Computed values

1. ordered Na0.5Li0.5TlTe (Ibam): r2SCAN+rVV10 E_f -0.70 eV atom⁻¹